Calculated properties

We ran hybrid DFT (HSE06) on Y on the Zr site in zircon (ZrSiO₄) (charge 0, spin 1/2, about C1 symmetry, nucleus: O with 1 Si at 1.60 Å, 1 Zr at 2.16 Å and 1 Y at 2.37 Å, 2.46 Å from the atom with the most spin) (remark: the defect's images may have set the spin's place) and found that its isotropic ¹⁷O hyperfine coupling a is -3.76 MHz, its axial ¹⁷O hyperfine coupling b (A∥ = a + 2b) is -12.8 MHz, its quadrupole coupling eQVzz/h of ¹⁷O is 3.57 MHz, its field-gradient asymmetry η is 0.51, its net spin on the atom (in its Voronoi cell) is 0.071 electrons and its net s spin on the atom (in its PAW sphere) is 0.001 electrons.
When the splitting of surface-bound TiI₄ into adsorbed TiI₃ and one iodine adatom on the aluminum-terminated (110) face of Al₃Ti precovered with 17.1 hydrogen atoms per square nanometer (1.4 nm² of surface per periodic cell) is calculated with harmonic transition-state theory on rev-vdW-DF2 (remark: this method missed its lab check on clean surfaces' barriers; the search may have missed a lower arrangement of the layer; may be too fast, as any rise to the separated fragments isn't counted), the log10 of the reaction probability per collision from the gas (300 °C, if the layer doesn't block it) is 0.0.
We ran optB88-vdW on rev-vdW-DF2 geometries on an ordered monolayer of the carboxylic acid C3H6O2 (R-COOH → RCOO* + ½ H2, R = ethyl) on bare Pt(111) (remark: not checked against measurements; a small difference, which magnifies errors) and found that its reaction energy per added molecule (on going from 3.75 to 4.28 per nm², negative if favourable) is -0.9 eV and its reaction energy per added molecule (on going from 4.28 to 5.00 per nm², negative if favourable) is -0.7 eV.
When C2H4 adsorbed on a free monolayer of WSe2 (coverage 0.66 per nm², intact) is calculated with r2SCAN+rVV10, the shortest nonbonded distance from adsorbate C to surface Se is 3.60 Å, the largest change in C-H bond length on adsorption is 0.002 Å and the largest change in C-C bond length on adsorption is 0.001 Å.
We ran transition-state theory on rev-vdW-DF2//r2SCAN+rVV10 on the reaction O-Sn(NMe2)3* + O3 → O-Sn(NMe2)2(NMeCH2-OOOH)* (oxidant's insertion; following O-H* + Sn(NMe2)4 → O-Sn(NMe2)3* + HNMe2; the grafted Sn is bonded to one O and one OH of the surface) on hydroxylated rutile SnO2(110), with 4.7 terminal OH and 4.7 bridging OH per nm² (1.29 nm² cell) (remark: not checked against measurements; one determinant describes ozone poorly; sensitive to the slab's thickness; the starting surface has a lower form) and found that its log10 of the rate constant of crossing the barrier in s⁻¹ (from an intermediate, 100 °C) is 7.1, its log10 of the rate constant of crossing the barrier in s⁻¹ (from an intermediate, 200 °C) is 8.0, its log10 of the rate constant of crossing the barrier in s⁻¹ (from an intermediate, 300 °C) is 8.6 and its log10 of the rate constant of crossing the barrier in s⁻¹ (from an intermediate, 400 °C) is 9.0.
We ran optB88-vdW//rev-vdW-DF2 on the reaction Co(Me-amd)2* → Co(CH3NC(CH2)NCH3)(Me-amd)* + H* on Si-terminated CoSi2(111) precovered with 6.1 I per nm² (1.49 nm² cell, Me-amd: N,N'-dimethylacetamidinate) (remark: the same calculation in rev-vdW-DF2 missed its lab check on clean surfaces' barriers; the surface itself rearranges; the search may have missed a lower arrangement of the layer; it binds differently on the clean surface) and found that its energy of the transition state less that on the clean surface, both relative to the gas is 3.94 eV.
We ran RPBE//rev-vdW-DF2 on C₂H₅(ads) on (CH₃)₃CN-precovered Mo(110) with a (CH₃)₃CN areal density of 2.9 × 10^14 cm⁻² (1.75 nm² of surface per periodic cell) (remark: the same calculation in rev-vdW-DF2 missed its lab check on clean surfaces; the clean surface's cell may differ in width) and found that its change in adsorption energy from the clean surface (positive if weaker) is 0.76 eV.
We ran PBEsol ΔSCF on r2SCAN+rVV10 geometries on a surface O atom (bonded to 2 Ga, and to Si of the adsorbate; 0.2 Å below the adsorbate-free surface's top heavy atom; one of 2 alike) beside reacted SiH3(NiPr2) (split into C6H16NSi (on Ga and O) and H (on Ga)) on bare β-Ga₂O₃ (010) surface (adsorbate coverage of 0.73 per nm²) (remark: its lab check passed, but had no case like this; the surface is metastable, as it has a lower form; other products may be lower) and found that its core-level O 1s binding energy (from the vacuum level of the adsorbate-free surface, calibrated to one measured line) is 537.50 eV and its core-level O 1s binding-energy shift (relative to the substrate's own line) is 1.08 eV.
We ran HSE06 ΔSCF on r2SCAN+rVV10 geometries on an O atom (bonded to H and O; donating an H bond to O) of intact adsorbed H2O2 on clean monoclinic ZrO₂(1̄11) slab (adsorbate coverage of 0.75 per nm²) (remark: not checked against measurements; at best metastable, as a reacted form is lower; less sure, as electrons probably drifted into a level that the hole pulls down) and found that its core-level O 1s binding-energy shift (relative to O bonded to H and O in gaseous H2O2) is -2.58 eV.
We ran HSE06 on r2SCAN geometries on an O atom (bonded to 4 Zn; 3.44 Å from the defect) at an O vacancy (charge 0; the missing O was bonded to 1 Ga and 3 Zn; nearest metals Ga at 1.6 Å, Zn at 1.7 Å, Zn at 1.8 Å, Zn at 2.7 Å and Zn at 3.0 Å) in amorphous oxide with a metal composition of In:Ga:Zn = 1:3:6 (remark: such values missed their lab check; a learned potential made the glass) and found that its quadrupole coupling C_Q of ¹⁷O is -1.37 MHz.
When V_Si near the nitrided SiO₂/4H-SiC interface on the polar faces (5.8 Å into the 4H-SiC from interface 1, the Si face, (0001), of 4H-SiC against nitrided SiO2, at a site bonded to 4 C) is calculated with hybrid DFT (HSE06) (remark: one site in one model; the defect moves or rebonds away from this site; includes a wider rearrangement of the stack; this method missed its lab check), the transition level above valence band of amorphous SiO2 (+1/0) is 4.45 eV and the transition level below conduction band of amorphous SiO2 (+1/0) is 3.02 eV.
When Zn solute at the Σ9(114)[11̄0] STGB in fcc Ir (solute on the most highly compressed Ir site, 1.25 nm² of boundary per solute atom) is calculated with DFT (r2SCAN) (remark: this method missed its lab check), the segregation energy from a substitutional site in bulk Ir (negative if bound) is 0.03 eV.
We ran HISS on an O vacancy near the interface of SiO2 on the polar faces of Al0.25Ga0.75N (5.9 Å into the amorphous SiO2 from interface 1, the metal face, (0001), of Al0.25Ga0.75N against SiO2, total charge 0, reaction: among the atoms of Si-Si + a free H atom, a step that forms Si-H) (remark: one path at one site in one model; the start was held apart, and is no minimum; not checked against measurements) and found that its reaction energy (final less initial state) is -3.46 eV.
We ran B3LYP-D4/C-PCM with no outer waters on [Ag(C₂H₇NO)(OH)] in water (linear, singlet, ligand bound by 1 amine N, protonated at alcohol O; ligand, in any protonation state: ethanolamine) and found that its highest harmonic wavenumber is 3800 cm-1.
When those unreacted Si-H bonds that were held in place (9 per cell) around the step Si2H6(g) → SiH3* + SiH3* (at two bonded surface atoms (bare Si and bare Ge)) on Si(110) covered with hydrogen except at the reacting site (cell covering 1.3 square nanometres) is calculated with finite-field PBEsol (remark: not checked against measurements; each bond is taken as a local mode), the summed infrared intensity of their stretches (before the step, field normal to the surface) is 65 km/mol.
When the nearest metal to an H on metal at an O vacancy holding one H (charge +1) in melt-quenched amorphous InGaZnO₄ (quench rate 3 K/ps) is calculated with HSE06 on r2SCAN geometries (remark: such values missed their lab check; a learned potential made the glass; some sites include a lasting rearrangement of the glass), the size of the quadrupole coupling C_Q of ⁶⁷Zn (mean over 9 sites where that is Zn) is 23.0 MHz, the size of the quadrupole coupling C_Q of ⁶⁷Zn (lowest of 9 sites where that is Zn) is 9.7 MHz, the size of the quadrupole coupling C_Q of ⁶⁷Zn (highest of 9 sites where that is Zn) is 31.1 MHz, the scatter (1σ) of the size of the quadrupole coupling C_Q of ⁶⁷Zn (over 9 sites where that is Zn) is 6.6 MHz, the size of the quadrupole coupling C_Q of ⁷¹Ga (mean over 10 sites where that is Ga) is 16.9 MHz and the size of the quadrupole coupling C_Q of ⁷¹Ga (lowest of 10 sites where that is Ga) is 10.7 MHz.
When a Zn atom (bonded to 5 O; to 4 O without the defect; 2.28 Å from the defect) at interstitial H (charge +1; as a hydroxyl; nearest metals Zn at 2.3 Å, Zn at 2.4 Å, In at 2.7 Å, Zn at 2.9 Å and In at 2.9 Å) in indium zinc oxide (amorphous, 2 In per 1 Zn) is calculated with HSE06 on r2SCAN geometries (remark: such values missed their lab check; a learned potential made the glass), the quadrupole coupling C_Q of ⁶⁷Zn is -12.2 MHz.
We ran LAK on r2SCAN geometries on an O atom (bonded to 1 In, 1 Ga and 2 Zn; 3.24 Å from the defect) at an O vacancy (charge 0; the missing O was bonded to 2 In and 1 Zn; nearest metals In at 1.7 Å, In at 2.2 Å, Zn at 2.4 Å, In at 3.0 Å and In at 3.1 Å) in amorphous oxide with a metal composition of In:Ga:Zn = 2:1:3 (remark: such values missed their lab check; a learned potential made the glass; the sign means little, as η is near 1) and found that its quadrupole coupling C_Q of ¹⁷O is -2.02 MHz.
We ran PBE0-D3(BJ)/SMD//B3LYP-D4 on the aqueous oxidation of the Ge-Ge bond of Ge(GeH3)2(OH)-GeH3 (a cluster model of germanium) by H2O2 with HCl (3 further explicit waters, etchant at 1 mol/L, its parts already together, one-step oxidation) (remark: this method missed its lab check; the change with temperature is unreliable; another saddle is lower in this method; ωB97M-V's barriers for Ge and SiGe are far above those from measured etch rates) and found that its log10 of the Eyring rate per bond in s⁻¹ (80 °C, 1 mol/L of preassociated etchant) is -7.6.
We ran DFT (r2SCAN) on B substituting for Si at the tetragonal WSi₂(110)/N-terminated TiN(111) coincidence interface (solute on an Si site 1.5 Å from the interface, one per 0.71 nm², 4:9 cell match, 0.2° rotation, TiN strain 1.2% and 0.4%) (remark: not checked against measurements; an idealized interface, with no sites tried inside the TiN) and found that its segregation energy from a substitutional site in bulk WSi2 (negative if bound) is 0.07 eV.
We ran CCSD(T)//ωB97X-D3(BJ) on the gas-phase dissociative electron attachment e⁻ + SbMe2(NEt2) → SbMe2⁻ + NEt2 (remark: not checked against measurements) and found that its thermochemical threshold energy at 0 K is 1.37 eV.
We ran DFT-LDA on monoclinic P21/c Hf₀.₅Zr₀.₅O₂ with 3.12% Sr substitution on the cation sublattice and, on the O sublattice, 1.56% charge-compensating plus 1.56% uncompensated vacancies (no applied stress, one SQS realization with cell contents Zr₁₆Hf₁₅SrO₆₂) (remark: not checked against measurements) and found that its energy relative to the polar Pca21 phase is -25.1 meV per formula unit.
When Gd on the In site in cubic InAl₃As₄ (#215) (alloy with ordered site occupancies) is calculated with hybrid DFT (HSE06), the distance from the Gd atom to its nearest neighbour, As (charge 0) is 2.74 Å and the displacement of the Gd atom from the lattice site (charge 0) is 0.03 Å.
When random substitution of rhodium by bromine in cubic rhodium metal (#225) (concentration of 2.9 per 100 host sites) is calculated with r2SCAN on PBEsol geometries, the rough share of the projected density of states at the Fermi level (on Rh) is 99 % and the rough share of the projected density of states at the Fermi level (on Br) is 1 %.